trigonal CaAl₂SiSn (P3m1) (on the lattice of SrAl2SiSn) was studied in r²SCAN (remark: doubtful), where its ρph(300 K) in the ab plane equals 68.95 uOhm cm, its 300 K lattice-scattering resistivity along c equals 336.7 uOhm cm, its EPC constant λ equals 0.331 and its conduction-electron mean free path at 300 K equals 6.818 nm.
Within r²SCAN, ScAlSi (P-62m) is found to have a ρph(300 K) in the ab plane of 76.33 uOhm cm, a 300 K lattice-scattering resistivity along c of 45.81 uOhm cm, an EPC constant λ of 0.423 and a conduction-electron mean free path at 300 K of 5.628 nm.
Within GGA-PBEsol, tetragonal HfRu₂Si₂ (I4/mmm) (on the lattice of HfNi2Si2) is found to have a ρph(300 K) in the ab plane of 17.51 uOhm cm, a 300 K lattice-scattering resistivity along c of 11.63 uOhm cm, an EPC constant λ of 0.525 and a conduction-electron mean free path at 300 K of 5.562 nm.
trigonal PdAuNiSn (P3m1) (on the lattice of InAuNiSn) was studied in GGA-PBEsol, where its ρph(300 K) in the ab plane equals 16.76 uOhm cm, its 300 K lattice-scattering resistivity along c equals 23.21 uOhm cm, its EPC constant λ equals 0.360 and its conduction-electron mean free path at 300 K equals 7.551 nm.
tetragonal IrRh₂Ga₃ (P4/mmm) was studied in r²SCAN, where its ρph(300 K) in the ab plane equals 14.27 uOhm cm, its 300 K lattice-scattering resistivity along c equals 15.78 uOhm cm, its EPC constant λ equals 0.248 and its conduction-electron mean free path at 300 K equals 14.35 nm.
hexagonal Mg₇Sn (P6̄m2) was studied in GGA-PBEsol, where its ρph(300 K) in the ab plane equals 15.20 uOhm cm, its 300 K lattice-scattering resistivity along c equals 11.88 uOhm cm, its EPC constant λ equals 0.459 and its conduction-electron mean free path at 300 K equals 9.243 nm.
AlB2 (P6/mmm) was studied in r²SCAN, where its ρph(300 K) in the ab plane equals 4.196 uOhm cm, its 300 K lattice-scattering resistivity along c equals 3.503 uOhm cm, its EPC constant λ equals 0.473 and its conduction-electron mean free path at 300 K equals 27.41 nm.
tetragonal La₄P₃Se (I4/mmm) was studied in r²SCAN, where its ρph(300 K) in the ab plane equals 22.98 uOhm cm, its 300 K lattice-scattering resistivity along c equals 26.49 uOhm cm, its EPC constant λ equals 0.192 and its conduction-electron mean free path at 300 K equals 12.96 nm.
HfNbP2 (R3m) was studied in r²SCAN, where its ρph(300 K) in the ab plane equals 45.87 uOhm cm, its 300 K lattice-scattering resistivity along c equals 38.54 uOhm cm, its EPC constant λ equals 0.682 and its conduction-electron mean free path at 300 K equals 3.337 nm.
rhombohedral Ta₂W₃Nb₂ (R3̄m) was studied in r²SCAN, where its ρph(300 K) in the ab plane equals 9.199 uOhm cm, its 300 K lattice-scattering resistivity along c equals 9.536 uOhm cm, its EPC constant λ equals 0.505 and its conduction-electron mean free path at 300 K equals 7.763 nm.
Within GGA-PBEsol, tetragonal TiTa₃ (P4/mmm) is found to have a ρph(300 K) in the ab plane of 32.93 uOhm cm, a 300 K lattice-scattering resistivity along c of 29.50 uOhm cm, an EPC constant λ of 1.593 and a conduction-electron mean free path at 300 K of 1.644 nm.
Within r²SCAN, tetragonal BaAg₂PtAu (I4mm) is found to have a ρph(300 K) in the ab plane of 18.36 uOhm cm, a 300 K lattice-scattering resistivity along c of 10.35 uOhm cm, an EPC constant λ of 0.237 and a conduction-electron mean free path at 300 K of 14.41 nm.